compound, symmetry, case, method, remark, result
BiSF, "P3m1, No. 156", "two-dimensional structure, 1 layer", HSE06+D3, doubtful, electron affinity 4.81 eV
ZnBa2O3, "C2/c, No. 15", "Ge dopant on an O site (Ge_O) (site 1 of 4), 1 in 12", r2SCAN+D3(BJ)-ATM, -, substitution energy 6.28 eV
MgHg2Zn5S8, P3m1, "Ga substituting for Zn (site 4 of 5), 1 in 15", WC, doubtful: it includes the strain energy of another functional's geometry, substitution energy 1.16 eV
CaH4SeO6, "C2/c, No. 15", "neutral O-site vacancy (V_O) (next to 2 H), 24-atom cell", HSE12s, -, theoretical widest gap near the Fermi level 7.030 eV; theoretical gap between filled and empty levels 7.030 eV
Ni4CoFe2, "I4/mmm, No. 139", -, r2SCAN+rVV10, -, theoretical band gap 0.00 eV
GaTa4B, "P4/mcc, No. 124", -, DFT (LDA), doubtful: it includes the strain energy of another functional's geometry, energy of formation -0.43 eV per atom
ZnMgCu2P4O14, "C2, No. 5", -, BEEF-vdW, -, net moment 0.09 μB per atom
NiCr4V5, "P4/mmm, No. 123", "(110) facet, 8.2 Å film", HSEsol, -, density of states within about 0.2 eV of the Fermi level 0.649 states/eV per atom